DFT results

At the r²SCAN+rVV10 level, fcc Al(111)/rhombohedral KLaO₂(0001) shows a minimum distance across the interface d_min of 3.70 angstrom and an interface dipole (ID) of 2.28 eV. According to r²SCAN+rVV10, orthorhombic Ta₃S₂(010)/tetragonal CdZnTe₂(100) [zincblende (110)] has a minimum distance across the interface d_min of 2.46 angstrom and an interface dipole (ID) of 0.204 eV. According to r²SCAN+rVV10, C15 YNi₂(111)/pyrite-type RuTe₂(111) has a minimum distance across the interface d_min of 2.44 angstrom and an interface dipole (ID) of -1.66 eV. According to r²SCAN+rVV10, rock-salt NdTe(100)/rhombohedral Bi₂Te₂Se(0001) has a minimum distance across the interface d_min of 3.22 angstrom and an interface dipole (ID) of -0.655 eV. According to r²SCAN+rVV10, hexagonal Mg(10-10)/orthorhombic GdAlO₃(100), fit 2 has a minimum distance across the interface d_min of 1.96 angstrom and an interface dipole (ID) of 0.599 eV. At the r²SCAN+rVV10 level, P63/mmc Ti2GaC(0001) on P-3m1 Ge2Sb2Te5(0001) shows a minimum distance across the interface d_min of 2.65 angstrom and an interface dipole (ID) of 0.257 eV. At the r²SCAN+rVV10 level, orthorhombic Ag₃Sn(100)/trigonal BaZnO₂(0001) shows a minimum distance across the interface d_min of 2.07 angstrom and an interface dipole (ID) of 0.996 eV. According to r²SCAN+rVV10, hexagonal PtSn(10-10)/orthorhombic CaZrO₃(100) has a minimum distance across the interface d_min of 2.09 angstrom and an interface dipole (ID) of 1.04 eV. At the r²SCAN+rVV10 level, cubic Ni₃Ge(110)/cubic CsPbF₃(110) shows a minimum distance across the interface d_min of 1.90 angstrom and an interface dipole (ID) of 1.45 eV. At the r²SCAN+rVV10 level, rhombohedral Y₂C(10-14)/tetragonal WO₃(001) shows a minimum distance across the interface d_min of 1.92 angstrom and an interface dipole (ID) of -3.35 eV. At the r²SCAN+rVV10 level, AlB2-type YbSi₂(10-11)/orthorhombic Bi₂S₃(100) shows a minimum distance across the interface d_min of 2.84 angstrom and an interface dipole (ID) of -0.0236 eV. At the r²SCAN+rVV10 level, R-3m Bi2Te2Se(0001) on Fd-3m Si(111), fit 3 shows a minimum distance across the interface d_min of 2.62 angstrom. According to r²SCAN+rVV10, P42/mnm RuO2(100) on Fm-3m CdO(100) has a minimum distance across the interface d_min of 1.93 angstrom and an interface dipole (ID) of 1.31 eV. According to r²SCAN+rVV10, TiSi₂(021) [Cmcm]/pyrochlore La₂Zr₂O₇(110) has a minimum distance across the interface d_min of 1.68 angstrom and an interface dipole (ID) of 2.15 eV. At the r²SCAN+rVV10 level, hexagonal LaCu₂(0001)/monoclinic YTaO₄(001) shows a minimum distance across the interface d_min of 2.27 angstrom and an interface dipole (ID) of -0.995 eV. At the r²SCAN+rVV10 level, monoclinic Ta₂Se₃(10-1)/ferroelectric orthorhombic HfO₂(100) shows a minimum distance across the interface d_min of 2.60 angstrom and an interface dipole (ID) of -0.493 eV. At the r²SCAN+rVV10 level, P4/mmm TiAl(110) on Pbam PbZrO3(100) shows a minimum distance across the interface d_min of 1.88 angstrom and an interface dipole (ID) of 0.568 eV. At the r²SCAN+rVV10 level, Fm-3m Ag(100) on C2/m SrBi2O4(100) shows a minimum distance across the interface d_min of 2.95 angstrom and an interface dipole (ID) of 1.25 eV. At the r²SCAN+rVV10 level, P213 CoSi(110) on Fd-3m La2Zr2O7(110) shows a minimum distance across the interface d_min of 1.68 angstrom and an interface dipole (ID) of 2.38 eV. According to r²SCAN+rVV10, tetragonal MnPd(001)/orthorhombic BaTiO₃(100) has a minimum distance across the interface d_min of 1.96 angstrom and an interface dipole (ID) of 0.0567 eV. At the r²SCAN+rVV10 level, zinc-blende AlSb(110)/cubic InP(100), fit 2 shows a minimum distance across the interface d_min of 2.29 angstrom. According to r²SCAN+rVV10, tetragonal Ir₃Si(101)/rhombohedral IrF₃(01-12) has a minimum distance across the interface d_min of 1.78 angstrom and an interface dipole (ID) of -2.49 eV. According to r²SCAN+rVV10, hexagonal TaS₂(0001)/cuprite Cu₂O(111) has a minimum distance across the interface d_min of 2.22 angstrom and an interface dipole (ID) of 1.34 eV. At the r²SCAN+rVV10 level, Ccce AuSn4(010) on P21/c ZrO2(11-1) shows a minimum distance across the interface d_min of 2.13 angstrom and an interface dipole (ID) of 0.503 eV.